Simulation summary

crystal & symmetry & case & method & remark & result \\
\hline
Pt$_2$SSe & P$\bar{4}$m2 & [110] axis strained uniaxially by -1% & r2SCAN meta-GGA & - & volume 20.1 Å³ per atom \\
Fe$_2$Ti$_3$Zn & P4/mmm & external pressure of 7.5 GPa & DFT (PBEsol) & - & volume 12.7 Å³ per atom \\
Cd$_4$S$_3$Se$_2$Sn & Imm2 & - & HSE06 hybrid DFT & - & calculated band gap 0.00 eV \\
NaCl-type indium(III) phosphide & - & (110) plane strained biaxially by -1% & DFT (PBEsol) & - & lowest optical phonon at the zone centre (negative if imaginary) 171.2 cm⁻¹ \\
CsDyS$_2$ & P6$_3$/mmc & - & PET-OMat-S (machine-learned potential) & without LO-TO splitting & highest zone-center phonon frequency 273 cm⁻¹ \\
IrLaZn & P$\bar{6}$m2 & - & rev-vdW-DF2 & - & formation energy -0.49 eV per atom \\
Al$_2$Ga$_2$N$_3$P & Cmm2 & - & r2SCAN meta-GGA & - & mean electron effective mass 0.25 electron masses \\
Al$_2$BInN$_4$ & P$\bar{4}$2m & [001] axis strained uniaxially by +3.6% & r2SCAN meta-GGA & - & volume 10.4 Å³ per atom \\
AlCuNbRh & P4mm & - & DFT (PBEsol) & - & density of states within about 0.2 eV of the Fermi level 0.625 states/eV per atom; mean Fermi velocity 3.972 10⁵ m/s; shear modulus (Hill average) 92.67 GPa; Young's modulus (Hill average) 239.1 GPa; elastic constant C11 292.4 GPa; elastic constant C12 133.4 GPa \\
Ba2TiGeO6 & Fm-3m & - & HSE06 hybrid DFT & - & mean electron effective mass 0.45 electron masses \\
Ag$_2$Se$_2$Sr & I4/mmm & - & DFT (PBEsol) & - & elastic Debye temperature 201.8 K \\
AsBiOSr$_4$ & I4mm & lattice parameters set to Sr$_4$SbBiO values & HSE06 hybrid DFT & - & calculated smallest direct gap 1.596 eV \\